Simulation summary

With r2SCAN, on the structure from r2SCAN+rVV10, of the electrons alone, at long wavelengths, we obtain for triclinic Bi₈GaB₂₃S₄₈ (space group P1) a refractive index n (r2SCAN) of 2.352 and a birefringence calculated with r²SCAN of 0.465.
Calculations on monoclinic Mg₈H₁₅F (space group Cm) with r2SCAN, on the structure from HSE06, of the electrons alone, at long wavelengths yield a refractive index n (r2SCAN) of 1.559 and a birefringence calculated with r²SCAN of 0.200.
Calculations on tetragonal ZnAs₂ (space group I4₁22) with r2SCAN, on the structure from r2SCAN+rVV10, of the electrons alone, at long wavelengths yield a refractive index n (r2SCAN) of 3.814 and a birefringence calculated with r²SCAN of 0.144.
Calculations on triclinic LiPa₇P₄S₁₂ (space group P1) with r2SCAN, on the structure from r2SCAN+rVV10, of the electrons alone, at long wavelengths yield a refractive index n (r2SCAN) of 3.616 and a birefringence calculated with r²SCAN of 0.245.
With r2SCAN, on the structure from HSE06, of the electrons alone, at long wavelengths, we obtain for PbBiO2Cl (space group Cmcm) a refractive index n (r2SCAN) of 2.263 and a birefringence calculated with r²SCAN of 0.127.